Calculated properties

r2SCAN+rVV10 run on AlSbSe4 (space group I222) finished: density = 4.15 g/cm3, signed distance to the hull of all other phases (positive above) = 134 meV atom⁻¹, cohesive energy = 3.29 eV/atom
r²SCAN run on Mn3 Si1 Zr2 (space group P6_3/mmc, no. 194) finished: density = 6.39 g/cm3, signed distance to the hull of all other phases (positive above) = 68 meV atom⁻¹, cohesive energy = 4.69 eV/atom, N(EF) = 0.62 per eV per atom
r2SCAN+rVV10 run on Ag1 Ga1 P2 S6 (space group P312, no. 149) finished: density = 3.51 g/cm3, signed distance to the hull of all other phases (positive above) = 18 meV atom⁻¹, cohesive energy = 3.57 eV/atom
r²SCAN run on Au1 Ga1 Hf3 (space group Pmn2_1, no. 31) finished: density = 13.57 g/cm3, signed distance to the hull of all other phases (positive above) = 68 meV atom⁻¹, cohesive energy = 5.52 eV/atom, N(EF) = 0.87 per eV per atom
r²SCAN run on V2Sb (space group I4/mmm) finished: density = 6.77 g/cm3, signed distance to the hull of all other phases (positive above) = -6 meV atom⁻¹, cohesive energy = 4.22 eV/atom, N(EF) = 0.38 per eV per atom
r2SCAN+rVV10 run on Cd1 Hg2 Se1 Te2 (space group Cmc2_1, no. 36) finished: density = 7.20 g/cm3, signed distance to the hull of all other phases (positive above) = 36 meV atom⁻¹, cohesive energy = 2.07 eV/atom
r²SCAN run on anticotunnite magnesium silicide finished: density = 2.17 g/cm3, cohesive energy = 2.81 eV/atom, N(EF) = 0.121 per eV per atom [measured: Mg2Si (cubic, Fm-3m): density = 1.99 g/cm³ (298 K)]
r²SCAN run on Ca1 Cd2 S4 Zn1 (space group Pc, no. 7) finished: density = 3.80 g/cm3, signed distance to the hull of all other phases (positive above) = 95 meV atom⁻¹, cohesive energy = 3.35 eV/atom
r²SCAN run on hcp holmium finished: density = 8.66 g/cm3, N(EF) = 0.851 per eV per atom [measured: density = 8.803 g/cm³ (hexagonal)]
r2SCAN+D4 run on Li3Ag14GaBr18 (space group P31m) finished: density = 5.07 g/cm3, signed distance to the hull of all other phases (positive above) = 102 meV atom⁻¹
r2SCAN+rVV10 run on Br6 Li2 Pa1 (space group Pnnm, no. 58) finished: density = 4.71 g/cm3, signed distance to the hull of all other phases (positive above) = 15 meV atom⁻¹, cohesive energy = 3.82 eV/atom
r2SCAN+rVV10 run on Bi2In7Se12 (space group R-3m) finished: density = 5.95 g/cm3, signed distance to the hull of all other phases (positive above) = 64 meV atom⁻¹, cohesive energy = 3.22 eV/atom, N(EF) = 0.09 per eV per atom
r²SCAN run on As7 Rh12 Th2 (space group P-3, no. 147) finished: density = 10.89 g/cm3, signed distance to the hull of all other phases (positive above) = 6 meV atom⁻¹, cohesive energy = 5.39 eV/atom, N(EF) = 0.65 per eV per atom
r2SCAN+rVV10 run on Ag12Cd12ScGa11Te36 (space group Cm), no spin finished: density = 5.83 g/cm3, cohesive energy = 2.90 eV/atom
r²SCAN run on Ni1 Pt2 Zr3 (space group Cmcm, no. 63) finished: density = 10.91 g/cm3, signed distance to the hull of all other phases (positive above) = 16 meV atom⁻¹, cohesive energy = 6.45 eV/atom, N(EF) = 0.41 per eV per atom
r²SCAN run on As1 Hf1 Ni1 (space group P-6m2, no. 187), spin-unpolarized finished: density = 11.18 g/cm3, cohesive energy = 5.50 eV/atom, N(EF) = 0.56 per eV per atom